{"formula": "monoclinic Sb2SeTe2", "sg": "C2/m", "xc": "DFT (PBEsol)", "lattice parameter along the a axis [angstrom]": 19.83, "b-axis lattice constant [angstrom]": 4.188, "cell parameter along the c axis [angstrom]": 7.241, "ρ_calc [g/cc]": 6.442, "⟨dNN⟩ [angstrom]": 2.894, "conventional unit-cell parameter β [°]": 97.97}
{"formula": "SrLaGe4", "sg": "P6/mmm", "case": "(11-20) surface, 6.6 Å film", "xc": "DFT (LDA)", "⟨dNN⟩ [angstrom]": 2.753, "height difference between the highest and lowest nuclei in the film [angstrom]": 4.439, "min. internuclear distance [angstrom]": 2.503}
{"formula": "α-Ti3AlC2", "xc": "DFT (r2SCAN)", "DOS within ~0.4 eV of EF [states/eV per atom]": 0.300}
{"formula": "Ag", "case": "(111)-oriented film, about 9 Å thick, with Fe for the outermost Ag", "xc": "DFT (PBE)", "net magnetic moment μ [μ_B/atom]": 1.53}
{"formula": "tetragonal GeSi5N8", "sg": "I-4", "case": "O dopant on a N site (ON) (next to 1 Ge and 2 Si), 1 in 16", "xc": "DFT (PBEsol)", "lattice parameter along the a axis [angstrom]": 6.516, "cell parameter along the c axis [angstrom]": 6.615, "average of the 3 shortest interatomic distances from the doping site [angstrom]": 1.879, "volume change per atom [%]": 1.522}
{"formula": "trigonal Cs3Sn2PbI9", "sg": "P-3m1", "xc": "SevenNet-0 (machine-learned potential)", "remark": "doubtful: the cell and its end members may not have kept one structure", "formation energy referenced to the Pm-3m phases of CsSnI3 and CsPbI3 [meV/atom]": 0.917}
{"formula": "LiNbO2", "sg": "P63/mmc", "case": "neutral Nb vacancy, 32-atom cell", "xc": "DFT (r2SCAN)", "remark": "doubtful: the moment doesn't fit the electron count, so bands are partly filled on this k-mesh", "total spin magnetic moment of the cell [μB]": 1.123, "largest local spin magnetic moment μ_spin [μB]": 0.147}
{"formula": "EuCo2Si2", "sg": "I4/mmm", "case": "(101) surface, 10.9 Å film", "xc": "DFT (PBE)", "remark": "doubtful", "DOS within ~0.2 eV of EF [states/eV per atom]": 1.254, "spin polarization ratio near the Fermi energy [%]": 43.88}